Compound & Symmetry & Case & Method & Result \\
\hline
ordered Ge$_{0.75}$Si$_{0.25}$(11$\bar{2}$0) surface & R3m & 7.9 Å film, hydrogen-capped & r2SCAN & surface energy relative to the bulk and H2 molecules 0.288 J/m² \\
AuCuSn2 & - & (010) film, about 11 Å thick ({0001} on the underlying hexagonal axes), with Si for the outermost Sn & PBEsol & work function 4.77 eV \\
In4AlP3As2 & Cm & - & LDA & lattice constant a 7.132 Å; lattice constant b 4.133 Å; lattice constant c 17.01 Å; density 4.875 g/cm³; mean distance to the nearest neighbour 2.503 Å; mean distance from As to its 4 nearest neighbours 2.555 Å \\
InBPAs & P3m1 & - & PBEsol & density of states within about 0.4 eV of the Fermi level 0.102 states/eV per atom \\